| Formula | Symmetry | System | Functional | Remark | Result |
|---|---|---|---|---|---|
| Li2PNbS6 | R3 | - | GGA-PBEsol | - | CBM effective mass 1.33 m_0 |
| AgTaS₃ | R3c | - | GGA-PBEsol | - | formation energy from the elements -0.58 eV per atom |
| W₃C | Pnma | ε_biax = -0.8% in the (010) plane | LAK | - | mean density of states in a window of roughly ±0.4 eV centred on EF 0.365 states/eV per atom |
| Ag₂CuSn | Pmm2 | ε_biax = -2% in the (001) plane | GGA-PBE | - | longest Cu–neighbour distance in the first coordination sphere 3.043 Å; perpendicular strain ε⊥ along the (001) normal 2.688 % |
| Na₃LiI₄ | R3̄m | - | GGA-PBEsol | doubtful: it includes the strain energy of another functional's geometry | formation energy from the elements -1.39 eV per atom |
| Ti8C5 | R-3m | -1.5% biaxial strain in the (0001) plane | r²SCAN | - | volume per atom 12.1 Å3/atom |
| MoSb₂ | Pnnm | - | LDA (VWN) | - | mean density of states in a window of roughly ±0.2 eV centred on EF 0.792 states/eV per atom |
| Janus SnSSe | P3m1 | P3m1 order with 50% unlike pairs | rev-vdW-DF2 | - | volume per atom 24.6 Å3/atom |